We ran r²SCAN on MgTi4GeN4 [P63/mmc] and found that its mean atomic volume is 11 Å³ per atom.
We ran r²SCAN on Pt3NiP8 [R-3, No. 148] and found that its elastic shear modulus is 129 GPa and its modulus of elasticity in tension is 311 GPa.